{"compound": "AuCuSn2", "space_group": "P3m1", "system": "Pb substituting for Sn (site 3 of 6), 16.7% Pb", "method": "SCAN", "average DOS within approximately ±0.4 eV of the Fermi level [states/eV per atom]": 0.313}
{"compound": "MoCSi", "space_group": "I4mm", "system": "Ga substituting for C, 1 in 9", "method": "DFT (PBEsol)", "substitution energy [eV]": -1.25}